At the r²SCAN level, LaPdAuSn2 (P2_1/m) shows a color coordinate L* of 79, a CIE a* of -2, a color parameter b* of 8 and a colour coordinate C* (CIELAB) of 8.